First-principles data

PBEsol predicts that Rb2AgAuSe2 (#187) has a wavenumber of the lowest-lying optical phonon at the Brillouin zone centre (negative if imaginary) of 36.18 cm-1.

PBEsol predicts that antiperovskite Co3MgC (#221) has a wavenumber of the lowest-lying optical phonon at the Brillouin zone centre (negative if imaginary) of 166.9 cm-1.

GFN1-xTB (tight binding) gives In3AlP2As2 (P3m1) (-1.5% uniaxial strain along [1-100]) a wavenumber of the lowest-lying optical phonon at the Brillouin zone centre (negative if imaginary) of 17.79 cm-1.

PBEsol gives Sn2AsS (#166) (uniaxial strain ∥ [11-20]: -3.6%) a wavenumber of the lowest-lying optical phonon at the Brillouin zone centre (negative if imaginary) of 44.62 cm-1.

r²SCAN gives K2Na2OSe (#99) a wavenumber of the lowest-lying optical phonon at the Brillouin zone centre (negative if imaginary) of -33.34 cm-1, a relative permittivity ε_r (electronic contribution, averaged over directions) of 3.372, a directionally averaged long-wavelength refractive index of 1.836 and a signed birefringence (n_ε − n_ω) of 0.005.

HSE06 gives Mg2GeO4 (#74) (uniaxial strain ∥ [001]: +1%) a wavenumber of the lowest-lying optical phonon at the Brillouin zone centre (negative if imaginary) of 159.2 cm-1.

MACE-MPA-0 (machine-learned potential) predicts that TiFeCoSi (#216) (in the CrFeCoSi lattice) has a wavenumber of the lowest-lying optical phonon at the Brillouin zone centre (negative if imaginary) of 283.4 cm-1.

r²SCAN gives ZnGaNO (#29) a wavenumber of the lowest-lying optical phonon at the Brillouin zone centre (negative if imaginary) of 109.7 cm-1, a relative permittivity ε_r (electronic contribution, averaged over directions) of 4.840 and a directionally averaged long-wavelength refractive index of 2.200.

HSE06 gives MgCu2Ga (#123) a wavenumber of the lowest-lying optical phonon at the Brillouin zone centre (negative if imaginary) of 78.46 cm-1.

r²SCAN gives V3Ge2Sn (Imm2) (remark: doubtful) a wavenumber of the lowest-lying optical phonon at the Brillouin zone centre (negative if imaginary) of -28.84 cm-1.

MACE-MPA-0 (machine-learned potential) predicts that Ba4N2HCl (#166) has a wavenumber of the lowest-lying optical phonon at the Brillouin zone centre (negative if imaginary) of 28.32 cm-1.

GFN1-xTB (tight binding) predicts that Ge3Si (Pmma) (+3% biaxial strain in the (010) plane) has a wavenumber of the lowest-lying optical phonon at the Brillouin zone centre (negative if imaginary) of 56.72 cm-1.

PBEsol gives Zn2ZrTi (P4mm) a wavenumber of the lowest-lying optical phonon at the Brillouin zone centre (negative if imaginary) of 116.7 cm-1, an e-ph resistivity at 300 K (I ∥ ab) of 34.26 μΩ-cm, a 300 K lattice-scattering resistivity along c of 68.46 μΩ-cm, a λ of 0.642 and an average distance an electron travels between collisions at 300 K of 3.650 nm.

PET-OMat-S (machine-learned potential) gives Hf6Nb2CrIn3 (#65) a wavenumber of the lowest-lying optical phonon at the Brillouin zone centre (negative if imaginary) of 53.27 cm-1.

HSE06 predicts that GdCuOSe (#129) (uniaxial strain ∥ [100]: +2.25%) has a wavenumber of the lowest-lying optical phonon at the Brillouin zone centre (negative if imaginary) of 49.02 cm-1.

PET-OMat-S (machine-learned potential) gives AuZn5 (#189) a wavenumber of the lowest-lying optical phonon at the Brillouin zone centre (negative if imaginary) of 52.20 cm-1.

PBEsol gives LaO2 (Immm) a wavenumber of the lowest-lying optical phonon at the Brillouin zone centre (negative if imaginary) of 114.8 cm-1, a direction-averaged lattice contribution to the thermal conductivity at 300 K of 8.897 W m-1 K-1 and an average κ_L at 300 K (isotopically pure) of 8.904 W m-1 K-1.

PBEsol gives CsInBr2 (#166) ((0001) biaxial strain, ε = +0.75%) a wavenumber of the lowest-lying optical phonon at the Brillouin zone centre (negative if imaginary) of 32.64 cm-1, a relative permittivity ε_r (electronic contribution, averaged over directions) of 3.794, a directionally averaged long-wavelength refractive index of 1.948 and a signed birefringence (n_ε − n_ω) of -0.106.

PBEsol predicts that KLaGe2O6 (#44) has a wavenumber of the lowest-lying optical phonon at the Brillouin zone centre (negative if imaginary) of 34.90 cm-1.

MACE-MPA-0 (machine-learned potential) gives W5Pb (#65) a wavenumber of the lowest-lying optical phonon at the Brillouin zone centre (negative if imaginary) of 15.04 cm-1.

PBEsol predicts that MnPd5 (P-62m) (remark: not the ground state) has a wavenumber of the lowest-lying optical phonon at the Brillouin zone centre (negative if imaginary) of 102.5 cm-1.

PBEsol gives Zn2GeO4 (#65) (in the Zn2SnO4 lattice) a wavenumber of the lowest-lying optical phonon at the Brillouin zone centre (negative if imaginary) of -67.68 cm-1.

PET-OMat-S (machine-learned potential) gives LaAu5Zn (#119) a wavenumber of the lowest-lying optical phonon at the Brillouin zone centre (negative if imaginary) of 26.40 cm-1.

PBEsol predicts that RbNaLi2S2 (#99) has a wavenumber of the lowest-lying optical phonon at the Brillouin zone centre (negative if imaginary) of 88.04 cm-1, a direction-averaged lattice contribution to the thermal conductivity at 300 K of 1.913 W m-1 K-1, a phonon thermal conductivity κ_ph in the plane normal to c at 300 K of 2.371 W m-1 K-1, an average κ_L at 300 K (isotopically pure) of 1.927 W m-1 K-1, a relative permittivity ε_r (electronic contribution, averaged over directions) of 3.853 and a directionally averaged long-wavelength refractive index of 1.963.

PBEsol gives NbPt2 (Immm) (+3% shear strain between [100] and [001]) a wavenumber of the lowest-lying optical phonon at the Brillouin zone centre (negative if imaginary) of 106.6 cm-1.

r²SCAN gives In3AlAs2Sb2 (P3m1) (at 4 GPa) a wavenumber of the lowest-lying optical phonon at the Brillouin zone centre (negative if imaginary) of 21.28 cm-1.

HSE06+D3(BJ) gives 1T-VTe2 (P-3m1) (-4.5% biaxial strain in the (0001) plane, other dimensions held) a wavenumber of the lowest-lying optical phonon at the Brillouin zone centre (negative if imaginary) of 53.51 cm-1.

HSE06 predicts that ScRu2P2 (I4/mmm) has a wavenumber of the lowest-lying optical phonon at the Brillouin zone centre (negative if imaginary) of 83.95 cm-1.

PET-MAD-S 1.6 (machine-learned potential) gives IrAg2CuAl4 (P3m1) (+0.8% uniaxial strain along [11-20]) a wavenumber of the lowest-lying optical phonon at the Brillouin zone centre (negative if imaginary) of 42.87 cm-1.

r²SCAN gives Cs4TlI4Cl (#79) (uniaxial strain ∥ [100]: -0.8%) a wavenumber of the lowest-lying optical phonon at the Brillouin zone centre (negative if imaginary) of 22.62 cm-1.

r²SCAN gives NaLi2BiBr6 (R-3) (+2.25% biaxial strain in the (0001) plane, other dimensions held) a wavenumber of the lowest-lying optical phonon at the Brillouin zone centre (negative if imaginary) of 40.95 cm-1, a relative permittivity ε_r (electronic contribution, averaged over directions) of 3.429, a directionally averaged long-wavelength refractive index of 1.852 and a signed birefringence (n_ε − n_ω) of -0.178.

r²SCAN+D3(BJ) gives ZrSnPt3Se10 (P3m1) (at 1.5 GPa) a wavenumber of the lowest-lying optical phonon at the Brillouin zone centre (negative if imaginary) of 20.66 cm-1.